Calculated properties

Formula; Space group; Case; Functional; Remark; Result
isolated neutral Zn–Cs atom pair; -; lowest-energy state found, with respect to the isolated atoms; scalar-relativistic LDA; not checked against measurements; "interaction energy ΔE_int at 2.2 Å 2.701 eV; interaction energy ΔE_int at 2.4 Å 1.567 eV; interaction energy ΔE_int at 2.6 Å 0.943 eV; interaction energy ΔE_int at 2.8 Å 0.473 eV; interaction energy ΔE_int at 3 Å 0.158 eV; interaction energy ΔE_int at 3.25 Å -0.059 eV"
a vacancy of O at the 180° domain wall on (100) in polar orthorhombic (Pca21) ZrO2; -; with the tetragonal pattern kept and the polar layers in register, charge +2, defect at (0.25, 0.75, 0.25) of the non-polar parent's cell, 3-fold O site, one defect per 51 Å² of wall, wall moving with oxygen staying in its cation tetrahedron; HSE06 on r2SCAN+rVV10 geometries; "not checked against measurements; depends on the cell's width"; ΔE‡ for motion of the undefected domain wall, same area of wall 0.210 eV
TiSi2; Fddd; Fe migration by the vacancy mechanism, on Ti's site, paired with a vacancy of Ti, axes a < b < c; r2SCAN meta-GGA; "not checked against measurements; an upper bound; a lower path may be missing; activation energies built on it missed their lab check"; "Em along [1-10] 3.88 eV; upper bound on the migration barrier within the (001) plane 4.10 eV; upper bound on the 3D migration barrier 4.14 eV; highest saddle-point energy for solute jumps, relative to the most stable solute–vacancy pair 3.45 eV"
amorphous indium gallium zinc oxide (In:Ga:Zn = 5:1:6 in atomic ratio) with interstitial oxygen; -; at a site where it rests at charge 0 as a peroxide ion, with O bonded to In at 2.24 Å, In at 2.31 Å, Zn at 2.42 Å, and O bonded to In at 2.20 Å, In at 2.31 Å, In at 2.35 Å; HISS; "a learned potential made the glass; not checked against measurements, and a related check on crystals missed; one site in one model"; "(0/2−) transition level below the conduction band 0.92 eV; (0/2−) transition level above the valence band 2.16 eV"
metal-insulator-metal stack (amorphous HfO2, TiN(001) electrodes, O excess of 5.2 atoms/nm²); -; "added O atom (bonded to 5 Ti at 2.08 to 2.20 Å; 2.3 Å into the electrode from the electrode's outer plane) at interstitial O (2.3 Å into the electrode from the electrode's outer plane) in a stack"; PBEsol ΔSCF on r2SCAN geometries; "atoms' shifts narrowly missed their lab check; one small model of the interface; the stack has a lower, rebuilt form; includes a wider rearrangement of the stack; the shift's zero is unsure by a few tenths of an eV; includes this model's interface dipole"; "ΔBE(O 1s) vs. the defect-free a-HfO2 average at 3–5.5 Å from the metal 0.78 eV; O 1s core-level shift in the initial-state approximation, referenced to the average over sites 3–5.5 Å from the metal in defect-free a-HfO2 1.69 eV; final-state binding-energy shift ΔE_final of O 1s w.r.t. the site average in pristine a-HfO2 at a distance of 3 to 5.5 Å from the metal -0.91 eV"
3C-SiC (F-43m) with Sb on 1.56% of the Si sites (7.6×10²⁰ cm⁻³); -; periodic array of neutral dopants, at the undoped r2SCAN lattice; r2SCAN meta-GGA; not checked against measurements; spin-orbit-induced change in the band-filling energy EF − Ec of the undoped host at equivalent rigid-band electron doping 0.000 eV
3C-SiC (F-43m) with Ga on 3.7% of the C sites (1.8×10²¹ cm⁻³); -; periodic array of neutral dopants, at the undoped r2SCAN lattice, no spin-orbit coupling; LAK on r2SCAN geometries; "not checked against measurements; the valence band edge is ill-defined"; "doping-induced valence-band-edge shift ΔEv for the lowest split component (majority spin) -0.255 eV; spectral weight w of the lowest-lying sublevel of the majority-spin valence-band edge 74 %; doping-induced shift of the second-lowest level of the split valence band edge (majority spin) 1.462 eV; host VBM character of the second-lowest VBM-derived majority-spin level 21 %"
β-phase Si3N4(0001) covered by 6.0 OH and 6.0 NH per nm²; -; "reaction O-H* + MoO2Cl2 → O-MoO2Cl* + HCl at a full inhibitor layer of bis(dimethylamino)dimethylsilane (bound by SiMe2(NMe2)2 + H* → SiC4H12N* + C2H7N; 2.0 per nm²), lateral cell area 1.50 nm², under 10 Pa of gas"; transition-state theory on optB88-vdW//r2SCAN+rVV10; "not checked against measurements; an unconfirmed saddle; the slab has a lower form; with estimated vibrations"; "Arrhenius activation energy of the reaction from the adsorbed state at 400 °C 1.72 eV; log10 of the first-order rate constant for reaction of the adsorbed species, in s⁻¹, at 400 °C 0.4; common logarithm of the rate coefficient for the reverse process (per second) at 400 °C 7.2; log10 of the reaction probability per surface collision at 400 °C -13.3"